First-principles data

Within r2SCAN+rVV10, Gd-155 Moessbauer spectrometry of hexagonal GdBr2F (space group P6_3/mmc, No. 194) is found to have a Gd isomer shift relative to the SmPd3 source of 0.62 mm/s, a signed quadrupole coupling constant (QCC) of Gd of 6.88 mm/s, a Vzz(Gd) of 15.6 ×10²¹ V/m² and a gadolinium electric field gradient (EFG) asymmetry parameter of 0.00.
Within r2SCAN meta-GGA, Gd-155 Moessbauer spectrometry of hexagonal GdHPo (space group P-6m2, No. 187) is found to have a Gd isomer shift relative to the SmPd3 source of 0.65 mm/s, a signed quadrupole coupling constant (QCC) of Gd of 2.12 mm/s, a Vzz(Gd) of 4.81 ×10²¹ V/m² and a gadolinium electric field gradient (EFG) asymmetry parameter of 0.00.
Within r2SCAN meta-GGA, the 155Gd Mössbauer spectrum of Gd3GaN (space group Pm-3m) is found to have a Gd isomer shift relative to the SmPd3 source of 0.37 mm/s, a signed quadrupole coupling constant (QCC) of Gd of -15.06 mm/s, a Vzz(Gd) of -34.2 ×10²¹ V/m² and a gadolinium electric field gradient (EFG) asymmetry parameter of 0.00.
Gd-155 Moessbauer spectrometry of orthorhombic CsGd2CuSe3S (space group Cmcm, No. 63) was studied in r2SCAN+rVV10, where its Gd isomer shift relative to the SmPd3 source equals 0.56 mm/s, its signed quadrupole coupling constant (QCC) of Gd equals 0.88 mm/s, its Vzz(Gd) equals 2.00 ×10²¹ V/m² and its gadolinium electric field gradient (EFG) asymmetry parameter equals 0.65.
Gd-155 Moessbauer spectrometry of monoclinic Gd(OH)2Cl (space group P2_1/m, No. 11) was studied in r2SCAN meta-GGA, where its Gd isomer shift relative to the SmPd3 source equals 0.57 mm/s, its signed quadrupole coupling constant (QCC) of Gd equals 6.89 mm/s, its Vzz(Gd) equals 15.6 ×10²¹ V/m² and its gadolinium electric field gradient (EFG) asymmetry parameter equals 0.06.
Within r2SCAN meta-GGA, Gd-155 Moessbauer spectrometry of hexagonal GdHTe (space group P-6m2, No. 187) is found to have a Gd isomer shift relative to the SmPd3 source of 0.64 mm/s, a signed quadrupole coupling constant (QCC) of Gd of 2.08 mm/s, a Vzz(Gd) of 4.73 ×10²¹ V/m² and a gadolinium electric field gradient (EFG) asymmetry parameter of 0.00.
Within r2SCAN+rVV10, Gd-155 Moessbauer spectrometry of rhombohedral Gd2TeI2 (space group R-3m, No. 166) is found to have a Gd isomer shift relative to the SmPd3 source of 0.74 mm/s, a signed quadrupole coupling constant (QCC) of Gd of 0.49 mm/s, a Vzz(Gd) of 1.11 ×10²¹ V/m² and a gadolinium electric field gradient (EFG) asymmetry parameter of 0.97.
Within r2SCAN meta-GGA, Gd-155 Moessbauer spectrometry of double perovskite Sr2GdRuO6 is found to have a Gd isomer shift relative to the SmPd3 source of 0.44 mm/s, a signed quadrupole coupling constant (QCC) of Gd of 0.95 mm/s and a Vzz(Gd) of 2.15 ×10²¹ V/m².
Within r2SCAN+rVV10, the 155Gd Mössbauer spectrum of GdPoCl (space group P4/nmm) is found to have a Gd isomer shift relative to the SmPd3 source of 0.66 mm/s, a signed quadrupole coupling constant (QCC) of Gd of -0.75 mm/s, a Vzz(Gd) of -1.69 ×10²¹ V/m² and a gadolinium electric field gradient (EFG) asymmetry parameter of 0.02.
Gd-155 Moessbauer spectrometry of triclinic GdPSe2S2 (space group P-1, No. 2) was studied in r2SCAN+rVV10, where its Gd isomer shift relative to the SmPd3 source equals 0.56 mm/s, its signed quadrupole coupling constant (QCC) of Gd equals -3.33 mm/s, its Vzz(Gd) equals -7.57 ×10²¹ V/m² and its gadolinium electric field gradient (EFG) asymmetry parameter equals 0.77.
Within r2SCAN meta-GGA, Gd-155 Moessbauer spectrometry of trigonal GdMg2MnH8 (space group P-3m1, No. 164) is found to have a Gd isomer shift relative to the SmPd3 source of 0.63 mm/s, a signed quadrupole coupling constant (QCC) of Gd of -14.21 mm/s, a Vzz(Gd) of -32.3 ×10²¹ V/m² and a gadolinium electric field gradient (EFG) asymmetry parameter of 0.00.
Gd-155 Moessbauer spectrometry of orthorhombic Gd2Ni2Sn (space group Cmmm, No. 65) was studied in r2SCAN meta-GGA, where its Gd isomer shift relative to the SmPd3 source equals 0.25 mm/s, its signed quadrupole coupling constant (QCC) of Gd equals -1.91 mm/s, its Vzz(Gd) equals -4.34 ×10²¹ V/m² and its gadolinium electric field gradient (EFG) asymmetry parameter equals 0.57.
Within r2SCAN meta-GGA, Gd-155 Moessbauer spectrometry of tetragonal GdAu2 (space group I4/mmm, No. 139) is found to have a Gd isomer shift relative to the SmPd3 source of 0.32 mm/s, a signed quadrupole coupling constant (QCC) of Gd of -0.96 mm/s, a Vzz(Gd) of -2.19 ×10²¹ V/m² and a gadolinium electric field gradient (EFG) asymmetry parameter of 0.19.
Gd-155 Moessbauer spectrometry of orthorhombic CsGdMnS3 (space group Cmcm, No. 63) was studied in r2SCAN+rVV10, where its Gd isomer shift relative to the SmPd3 source equals 0.51 mm/s, its signed quadrupole coupling constant (QCC) of Gd equals 3.56 mm/s, its Vzz(Gd) equals 8.09 ×10²¹ V/m² and its gadolinium electric field gradient (EFG) asymmetry parameter equals 0.53.
Within r2SCAN meta-GGA, the 155Gd Mössbauer spectrum of Gd2Co2Br (space group P-6m2) is found to have a Gd isomer shift relative to the SmPd3 source of 0.23 mm/s, a signed quadrupole coupling constant (QCC) of Gd of 0.75 mm/s, a Vzz(Gd) of 1.71 ×10²¹ V/m² and a gadolinium electric field gradient (EFG) asymmetry parameter of 0.00.
The 155Gd Mössbauer spectrum of CeGdPt6 (space group P4/mmm) was studied in r2SCAN meta-GGA, where its Gd isomer shift relative to the SmPd3 source equals 0.13 mm/s, its signed quadrupole coupling constant (QCC) of Gd equals 0.17 mm/s, its Vzz(Gd) equals 0.39 ×10²¹ V/m² and its gadolinium electric field gradient (EFG) asymmetry parameter equals 0.00.
Gd-155 Moessbauer spectrometry of orthorhombic GdPa2O6 (space group Immm, No. 71) was studied in r2SCAN meta-GGA, where its Gd isomer shift relative to the SmPd3 source equals 0.60 mm/s, its signed quadrupole coupling constant (QCC) of Gd equals 0.52 mm/s, its Vzz(Gd) equals 1.18 ×10²¹ V/m² and its gadolinium electric field gradient (EFG) asymmetry parameter equals 0.41.
Gd-155 Moessbauer spectrometry of orthorhombic RaGdAgSe3 (space group Cmcm, No. 63) was studied in r2SCAN+rVV10, where its Gd isomer shift relative to the SmPd3 source equals 0.56 mm/s, its signed quadrupole coupling constant (QCC) of Gd equals 2.21 mm/s, its Vzz(Gd) equals 5.01 ×10²¹ V/m² and its gadolinium electric field gradient (EFG) asymmetry parameter equals 0.17.
Within r2SCAN meta-GGA, Gd-155 Moessbauer spectrometry of hexagonal Gd3MnAlS7 (space group P6_3, No. 173) is found to have a Gd isomer shift relative to the SmPd3 source of 0.58 mm/s, a signed quadrupole coupling constant (QCC) of Gd of -4.91 mm/s, a Vzz(Gd) of -11.2 ×10²¹ V/m² and a gadolinium electric field gradient (EFG) asymmetry parameter of 0.32.
Gd-155 Moessbauer spectrometry of hexagonal GdPuH2I4 (space group P-6m2, No. 187) was studied in r2SCAN+rVV10, where its Gd isomer shift relative to the SmPd3 source equals 0.64 mm/s, its signed quadrupole coupling constant (QCC) of Gd equals 2.67 mm/s, its Vzz(Gd) equals 6.08 ×10²¹ V/m² and its gadolinium electric field gradient (EFG) asymmetry parameter equals 0.04.
Within r2SCAN meta-GGA, Gd-155 Moessbauer spectrometry of monoclinic lithium gadolinium tungstate (LiGdW2O8) (space group P2/c, No. 13) is found to have a Gd isomer shift relative to the SmPd3 source of 0.54 mm/s, a signed quadrupole coupling constant (QCC) of Gd of 6.16 mm/s, a Vzz(Gd) of 14.0 ×10²¹ V/m² and a gadolinium electric field gradient (EFG) asymmetry parameter of 0.87.
Gd-155 Moessbauer spectrometry of rhombohedral gadolinium scandate (GdScO3) (space group R-3, No. 148) was studied in r2SCAN meta-GGA, where its Gd isomer shift relative to the SmPd3 source equals 0.46 mm/s, its signed quadrupole coupling constant (QCC) of Gd equals 5.18 mm/s, its Vzz(Gd) equals 11.8 ×10²¹ V/m² and its gadolinium electric field gradient (EFG) asymmetry parameter equals 0.00.
Gd-155 Moessbauer spectrometry of orthorhombic GdNiGe3 (space group Cmmm, No. 65) was studied in r2SCAN meta-GGA, where its Gd isomer shift relative to the SmPd3 source equals 0.63 mm/s, its signed quadrupole coupling constant (QCC) of Gd equals -1.19 mm/s, its Vzz(Gd) equals -2.71 ×10²¹ V/m² and its gadolinium electric field gradient (EFG) asymmetry parameter equals 0.65.
Gd-155 Moessbauer spectrometry of monoclinic Gd(HF)(BF4)2F (space group P2_1/m, No. 11) was studied in r2SCAN meta-GGA, where its Gd isomer shift relative to the SmPd3 source equals 0.67 mm/s, its signed quadrupole coupling constant (QCC) of Gd equals 6.43 mm/s, its Vzz(Gd) equals 14.6 ×10²¹ V/m² and its gadolinium electric field gradient (EFG) asymmetry parameter equals 0.06.
Within r2SCAN+rVV10, Gd-155 Moessbauer spectrometry of monoclinic RbGdCl4 (space group P2/c, No. 13) is found to have a Gd isomer shift relative to the SmPd3 source of 0.53 mm/s, a signed quadrupole coupling constant (QCC) of Gd of 4.06 mm/s, a Vzz(Gd) of 9.23 ×10²¹ V/m² and a gadolinium electric field gradient (EFG) asymmetry parameter of 0.87.
The 155Gd Mössbauer spectrum of Ba3Gd2O7 (space group I4/mmm) was studied in r2SCAN meta-GGA, where its Gd isomer shift relative to the SmPd3 source equals 0.03 mm/s, its signed quadrupole coupling constant (QCC) of Gd equals 3.35 mm/s, its Vzz(Gd) equals 7.60 ×10²¹ V/m² and its gadolinium electric field gradient (EFG) asymmetry parameter equals 0.00.
Within r2SCAN meta-GGA, the 155Gd Mössbauer spectrum of RaGdF5 (space group C2/c) is found to have a Gd isomer shift relative to the SmPd3 source of 0.61 mm/s, a signed quadrupole coupling constant (QCC) of Gd of 4.11 mm/s, a Vzz(Gd) of 9.33 ×10²¹ V/m² and a gadolinium electric field gradient (EFG) asymmetry parameter of 0.98.
Within r2SCAN meta-GGA, the 155Gd Mössbauer spectrum of GdB4 (space group P4/mbm) is found to have a Gd isomer shift relative to the SmPd3 source of 0.65 mm/s, a signed quadrupole coupling constant (QCC) of Gd of -2.15 mm/s, a Vzz(Gd) of -4.89 ×10²¹ V/m² and a gadolinium electric field gradient (EFG) asymmetry parameter of 0.94.
Gd-155 Moessbauer spectrometry of triclinic C16H20Gd2O20S2 (space group P-1, No. 2) was studied in r2SCAN+rVV10, where its Gd isomer shift relative to the SmPd3 source equals 0.60 mm/s, its signed quadrupole coupling constant (QCC) of Gd equals 4.65 mm/s, its Vzz(Gd) equals 10.6 ×10²¹ V/m² and its gadolinium electric field gradient (EFG) asymmetry parameter equals 0.61.
Within r2SCAN meta-GGA, the 155Gd Mössbauer spectrum of Gd2Ag (space group I4/mmm) is found to have a Gd isomer shift relative to the SmPd3 source of 0.17 mm/s, a signed quadrupole coupling constant (QCC) of Gd of 0.47 mm/s, a Vzz(Gd) of 1.07 ×10²¹ V/m² and a gadolinium electric field gradient (EFG) asymmetry parameter of 0.00.
Gd-155 Moessbauer spectrometry of cubic Ra2GdTaO6 (space group Fm-3m, No. 225) was studied in r2SCAN meta-GGA, where its Gd isomer shift relative to the SmPd3 source equals 0.46 mm/s and its signed quadrupole coupling constant (QCC) of Gd equals 0.00 mm/s.
Within r2SCAN meta-GGA, Gd-155 Moessbauer spectrometry of trigonal GdAg2InO4 (space group P-3m1, No. 164) is found to have a Gd isomer shift relative to the SmPd3 source of 0.47 mm/s, a signed quadrupole coupling constant (QCC) of Gd of 7.18 mm/s, a Vzz(Gd) of 16.3 ×10²¹ V/m² and a gadolinium electric field gradient (EFG) asymmetry parameter of 0.00.